First-principles data

Crystal & Space group & Theory & Result \\
\hline
MnNi2 & I41/amd & r²SCAN & EFG tensor eigenvalue Vzz for Mn -0.18 ×10²¹ V/m²; asymmetry parameter η of the Mn EFG tensor 0.06; absolute value of eQV_zz/h at the manganese nucleus 1.43 MHz; highest ν_NQR(Mn) 0.429 MHz \\
C2H8AgN2O4Re & P-1 & r²SCAN+rVV10 & mh* (8° from c) 1.0 m₀; m*h (∥ [111]) 1.8 m₀; effective mass of holes at an angle of 6° to [11̄0] 36 m₀ \\
LiFeV(PO₄)₂F₂ & P1, No. 1 & r²SCAN+U shifted to the HSE06 gap & index of refraction at 589 nm for light polarized 54° from the c-axis 1.74; principal refractive index at 589 nm (26° from b) 1.84; refractive index for 589 nm light polarised at an angle of 38° to the a-axis 2.08 \\
Ba3Pd2Au3 & Cmcm & r²SCAN & unscreened intraband plasma energy 2.45 eV; lowest principal unscreened plasma frequency 1.94 eV; energy of the lowest-lying plasmon 8.08 eV; solar absorptance of an opaque sample 54 %; visible light transmittance of a 10 nm film 43 %; hyperbolic spectral bandwidth Δ(ħω) 0.00 eV \\
La-Ta-Nb-Ir compound LaTaNbIr₂ & I4̄m2, No. 119 & r²SCAN & average partial charge on lanthanum by Bader partitioning 1.51 e; average partial charge on tantalum by Bader partitioning 1.19 e; average partial charge on niobium by Bader partitioning 1.16 e; average partial charge on iridium by Bader partitioning -1.93 e \\
Ac₂TiVS₆ (actinium titanium vanadium sulfide) & P2₁/c, No. 14 & r²SCAN & magnitude of ms(V) with SOC 2.16 Bohr magnetons \\
CaRh2Ga2 & P4/nmm & r²SCAN & occupation n_4d per Rh atom 8.5; occupied Rh 4d band centre relative to EF -2.33 eV; occupation n_4s per Ga atom 1.2; occupied Ga 4s band centre relative to EF -6.77 eV; occupation n_4p per Ga atom 2.2; occupied Ga 4p band centre relative to EF -2.97 eV \\
Gd₂Zn(SO₄)₂(TeO₃)₂ & P1̄, No. 2 & r²SCAN & effective DOS Nv (T = 300 K) 3.4e+20 per cm³; valence-band separation Ev1 − Ev2 within the VBM spin channel 0.33 eV; ΔE to VB top of opposite spin 0.02 eV \\
Cs₂TiSnO₄ (cesium titanium tin oxide) & Pmmn, No. 59 & r²SCAN & EFG tensor eigenvalue Vzz for Cs 11.8 ×10²¹ V/m²; asymmetry parameter η of the Cs EFG tensor 0.30; absolute value of eQV_zz/h at the cesium nucleus 0.977 MHz; highest ν_NQR(Cs) 0.207 MHz; EFG tensor eigenvalue Vzz for Ti -3.96 ×10²¹ V/m²; asymmetry parameter η of the Ti EFG tensor 0.30 \\
PdTi₆S₁₂ (palladium titanium sulfide) & C2/m, No. 12 & r²SCAN & 46 component of the elastic stiffness tensor in Voigt notation -14.0 GPa \\
Ta-Mo compound TaMo₃ & Imma, No. 74 & r²SCAN & hyperbolic spectral bandwidth Δ(ħω) 0.00 eV; average interband contribution to Im(ε) in the 800–2500 nm range 45 \\
Y₂Rh₅InB₂ (yttrium rhodium indium boride) & P4/mbm, No. 127 & r²SCAN & Y 4d PDOS at EF (states/eV/Y atom) 0.29; Rh 4d PDOS at EF (states/eV/Rh atom) 0.31; In 5s PDOS at EF (states/eV/In atom) 0.016; In 5p PDOS at EF (states/eV/In atom) 0.25; B 2p PDOS at EF (states/eV/B atom) 0.16 \\